## NaScO₂ [No. 194]
DFT (r2SCAN) results
self-trapping energy for holes: 0.34 eV
ε_STH − ε_VBM: 1.21 eV